{"formula": "In-substituted wurtzite Al0.83Sc0.17N (2.08% cation-site substitution)", "case": "stress-free, one quasi-random Al39Sc8InN48 cell", "xc": "r2SCAN+rVV10", "density (ρ) [g/cm³]": 3.446, "effective polar phonon frequency perpendicular to c [cm⁻¹]": 637, "effective polar phonon frequency for E ∥ c [cm⁻¹]": 554}
{"formula": "gas-phase electron-impact dissociative ionization InClBr + e⁻ → Cl⁺ + InBr + 2e⁻", "xc": "B2GP-PLYP-D3(BJ)//ωB97X-D3(BJ)", "remark": "not checked against measurements", "0 K thermochemical threshold energy [eV]": 14.70}
{"formula": "Br-atom loss on electron ionization of gaseous CFBrI2 (products: CFI2⁺ + Br + 2 e⁻)", "xc": "B2GP-PLYP-D3(BJ)//ωB97X-D3(BJ)", "remark": "this method's mean absolute error is over its lab check's limit", "0 K thermochemical threshold energy [eV]": 10.03}
{"formula": "NiSi2", "case": "A step (close-packed, with a square microfacet) on the (111) surface, fluorite structure, unreconstructed, terrace ending in a whole Si-Ni-Si layer, one layer high, from the vicinal (112) surface with terraces 8.8 Å wide, second lowest-energy edge termination in PBEsol at midway chemical potentials, whose least coordinated atom is Si with 5 neighbours, with 1 more Si atom per period than the crystal and its terraces would have, for the Si atom with 5 neighbours within 2.80 Å", "xc": "PBEsol", "atomic shift from the bulk-truncated position perpendicular to the vicinal plane (positive toward the vacuum) [angstrom]": -0.26, "average bond length change relative to bulk [%]": -3.0}